Ti2VS4 (C2/m) / DFT-r2SCAN / V quadrupolar coupling constant C_Q (absolute value): 1.29 MHz / maximum vanadium nuclear quadrupole resonance (NQR) frequency: 0.257 MHz
AlNSBr3 (P21/c) / r2SCAN+rVV10 / N quadrupolar coupling constant C_Q (absolute value): 2.67 MHz / maximum nitrogen nuclear quadrupole resonance (NQR) frequency: 2.10 MHz / sulfur electric field gradient (V_zz): 20.3 ×10²¹ V/m² / η_Q(S): 0.84 / S quadrupolar coupling constant C_Q (absolute value): 34.0 MHz / maximum sulfur nuclear quadrupole resonance (NQR) frequency: 18.9 MHz
Zr3InN (C2/m) / DFT-r2SCAN / N quadrupolar coupling constant C_Q (absolute value): 0.194 MHz / maximum nitrogen nuclear quadrupole resonance (NQR) frequency: 0.149 MHz
CeMgCu2 (P63/mmc) / DFT-r2SCAN / Cu quadrupolar coupling constant C_Q (absolute value): 9.18 MHz / maximum copper nuclear quadrupole resonance (NQR) frequency: 4.61 MHz
KHC4O4F2 (Pbcm) / r2SCAN+rVV10 / H quadrupolar coupling constant C_Q (absolute value): 0.028 MHz / maximum hydrogen nuclear quadrupole resonance (NQR) frequency: 0.026 MHz / fluorine electric field gradient (V_zz): 28.0 ×10²¹ V/m² / η_Q(F): 0.19
CuNi2SeS2 (Cmc21) / DFT-r2SCAN / Ni quadrupolar coupling constant C_Q (absolute value): 15.8 MHz / maximum nickel nuclear quadrupole resonance (NQR) frequency: 8.91 MHz / selenium electric field gradient (V_zz): -8.10 ×10²¹ V/m² / η_Q(Se): 0.60 / sulfur electric field gradient (V_zz): 2.55 ×10²¹ V/m² / η_Q(S): 0.37
Ba2Pt4InSb3 (P-4m2) / DFT-r2SCAN / In quadrupolar coupling constant C_Q (absolute value): 75.1 MHz / maximum indium nuclear quadrupole resonance (NQR) frequency: 12.5 MHz
C6H8ClNO (P21/c) / r2SCAN+rVV10 / N quadrupolar coupling constant C_Q (absolute value): 1.00 MHz / maximum nitrogen nuclear quadrupole resonance (NQR) frequency: 0.875 MHz / chlorine electric field gradient (V_zz): -3.82 ×10²¹ V/m² / η_Q(Cl): 0.48 / Cl quadrupolar coupling constant C_Q (absolute value): 7.54 MHz / maximum chlorine nuclear quadrupole resonance (NQR) frequency: 3.91 MHz
Tl3La2ScSe6 (C2/m) / r2SCAN+rVV10 / Sc quadrupolar coupling constant C_Q (absolute value): 3.95 MHz / maximum scandium nuclear quadrupole resonance (NQR) frequency: 0.841 MHz
C13H18BrNO2S (P-1) / r2SCAN+rVV10 / S quadrupolar coupling constant C_Q (absolute value): 5.36 MHz / maximum sulfur nuclear quadrupole resonance (NQR) frequency: 2.70 MHz / bromine electric field gradient (V_zz): 67.8 ×10²¹ V/m² / η_Q(Br): 0.04 / Br quadrupolar coupling constant C_Q (absolute value): 506 MHz / maximum bromine nuclear quadrupole resonance (NQR) frequency: 253 MHz
HfNbC2 (P4/mmm) / DFT-r2SCAN / Nb quadrupolar coupling constant C_Q (absolute value): 24.2 MHz / maximum niobium nuclear quadrupole resonance (NQR) frequency: 4.03 MHz
RbLa2CuSe4 (Cmcm) / r2SCAN+rVV10 / La quadrupolar coupling constant C_Q (absolute value): 5.80 MHz / maximum lanthanum nuclear quadrupole resonance (NQR) frequency: 1.24 MHz / copper electric field gradient (V_zz): -1.81 ×10²¹ V/m² / η_Q(Cu): 0.79 / Cu quadrupolar coupling constant C_Q (absolute value): 9.61 MHz / maximum copper nuclear quadrupole resonance (NQR) frequency: 5.28 MHz
C22H18F4I2N2S2 (P-1) / r2SCAN+rVV10 / S quadrupolar coupling constant C_Q (absolute value): 30.4 MHz / maximum sulfur nuclear quadrupole resonance (NQR) frequency: 17.4 MHz / iodine electric field gradient (V_zz): 126 ×10²¹ V/m² / η_Q(I): 0.08 / I quadrupolar coupling constant C_Q (absolute value): 2101 MHz / maximum iodine nuclear quadrupole resonance (NQR) frequency: 630 MHz
CrTi2S6 (C2/m) / r2SCAN+rVV10 / Ti quadrupolar coupling constant C_Q (absolute value): 13.3 MHz / maximum titanium nuclear quadrupole resonance (NQR) frequency: 2.86 MHz
InBr (indium(I) bromide) (I41/amd) / r2SCAN+rVV10 / Br quadrupolar coupling constant C_Q (absolute value): 3.79 MHz / maximum bromine nuclear quadrupole resonance (NQR) frequency: 1.94 MHz
NbVNiPt (Pmmm) / DFT-r2SCAN / V quadrupolar coupling constant C_Q (absolute value): 2.60 MHz / maximum vanadium nuclear quadrupole resonance (NQR) frequency: 0.534 MHz / nickel electric field gradient (V_zz): -2.13 ×10²¹ V/m² / η_Q(Ni): 0.13 / Ni quadrupolar coupling constant C_Q (absolute value): 8.35 MHz / maximum nickel nuclear quadrupole resonance (NQR) frequency: 4.19 MHz
MgNiIrSn (I-4m2) / DFT-r2SCAN / Ni quadrupolar coupling constant C_Q (absolute value): 2.82 MHz / maximum nickel nuclear quadrupole resonance (NQR) frequency: 1.41 MHz / tin electric field gradient (V_zz): -1.25 ×10²¹ V/m² / η_Q(Sn): 0.00
InGeTe (R-3m) / r2SCAN+rVV10 / Ge quadrupolar coupling constant C_Q (absolute value): 17.2 MHz / maximum germanium nuclear quadrupole resonance (NQR) frequency: 2.87 MHz / tellurium electric field gradient (V_zz): -5.48 ×10²¹ V/m² / η_Q(Te): 0.00
TaNiP8 (P-31c) / DFT-r2SCAN / Ni quadrupolar coupling constant C_Q (absolute value): 0.826 MHz / maximum nickel nuclear quadrupole resonance (NQR) frequency: 0.413 MHz
CaCu2Al2 (I4/mmm) / DFT-r2SCAN / Cu quadrupolar coupling constant C_Q (absolute value): 3.80 MHz / maximum copper nuclear quadrupole resonance (NQR) frequency: 1.90 MHz / aluminum electric field gradient (V_zz): -0.35 ×10²¹ V/m² / η_Q(Al): 0.00 / Al quadrupolar coupling constant C_Q (absolute value): 1.24 MHz / maximum aluminum nuclear quadrupole resonance (NQR) frequency: 0.371 MHz
BaCuAmSe3 (Cmcm) / r2SCAN+rVV10 / Cu quadrupolar coupling constant C_Q (absolute value): 7.74 MHz / maximum copper nuclear quadrupole resonance (NQR) frequency: 4.00 MHz
LaPdGa (Pnma) / DFT-r2SCAN / Pd quadrupolar coupling constant C_Q (absolute value): 244 MHz / maximum palladium nuclear quadrupole resonance (NQR) frequency: 73.3 MHz / gallium electric field gradient (V_zz): -4.15 ×10²¹ V/m² / η_Q(Ga): 1 / Ga quadrupolar coupling constant C_Q (absolute value): 17.1 MHz / maximum gallium nuclear quadrupole resonance (NQR) frequency: 9.89 MHz
La3Mg2Al (P-3m1) / DFT-r2SCAN / Al quadrupolar coupling constant C_Q (absolute value): 0.396 MHz / maximum aluminum nuclear quadrupole resonance (NQR) frequency: 0.119 MHz
NiZnGa4 (I4/mcm) / DFT-r2SCAN / Zn quadrupolar coupling constant C_Q (absolute value): 19.1 MHz / maximum zinc nuclear quadrupole resonance (NQR) frequency: 5.74 MHz / gallium electric field gradient (V_zz): 3.26 ×10²¹ V/m² / η_Q(Ga): 0.63 / Ga quadrupolar coupling constant C_Q (absolute value): 13.5 MHz / maximum gallium nuclear quadrupole resonance (NQR) frequency: 7.18 MHz
CaHf(PO4)2 (C2/m) / DFT-r2SCAN / Hf quadrupolar coupling constant C_Q (absolute value): 1700 MHz / maximum hafnium nuclear quadrupole resonance (NQR) frequency: 358 MHz / phosphorus electric field gradient (V_zz): -3.38 ×10²¹ V/m² / η_Q(P): 0.02
Zr4NbNi4P4 (I4/m) / DFT-r2SCAN / Nb quadrupolar coupling constant C_Q (absolute value): 39.8 MHz / maximum niobium nuclear quadrupole resonance (NQR) frequency: 6.63 MHz / nickel electric field gradient (V_zz): 2.76 ×10²¹ V/m² / η_Q(Ni): 0.02 / Ni quadrupolar coupling constant C_Q (absolute value): 10.8 MHz / maximum nickel nuclear quadrupole resonance (NQR) frequency: 5.41 MHz
BaAuIn2 (Cmcm) / DFT-r2SCAN / In quadrupolar coupling constant C_Q (absolute value): 124 MHz / maximum indium nuclear quadrupole resonance (NQR) frequency: 20.1 MHz
Au2ZnGa2 (P-3m1) / DFT-r2SCAN / Ga quadrupolar coupling constant C_Q (absolute value): 18.8 MHz / maximum gallium nuclear quadrupole resonance (NQR) frequency: 9.38 MHz
C6H6CuIN2O (P21/c) / r2SCAN+rVV10 / O quadrupolar coupling constant C_Q (absolute value): 8.52 MHz / maximum oxygen nuclear quadrupole resonance (NQR) frequency: 2.48 MHz / iodine electric field gradient (V_zz): 26.4 ×10²¹ V/m² / η_Q(I): 0.96 / I quadrupolar coupling constant C_Q (absolute value): 439 MHz / maximum iodine nuclear quadrupole resonance (NQR) frequency: 117 MHz
Ca2PdInO6 (P21/c) / DFT-r2SCAN / In quadrupolar coupling constant C_Q (absolute value): 56.5 MHz / maximum indium nuclear quadrupole resonance (NQR) frequency: 9.21 MHz
Zr4Co2In3Ga2 (P2/m) / DFT-r2SCAN / Ga quadrupolar coupling constant C_Q (absolute value): 27.4 MHz / maximum gallium nuclear quadrupole resonance (NQR) frequency: 13.7 MHz
NBrCl (P-1) / r2SCAN+rVV10 / Cl quadrupolar coupling constant C_Q (absolute value): 51.4 MHz / maximum chlorine nuclear quadrupole resonance (NQR) frequency: 26.5 MHz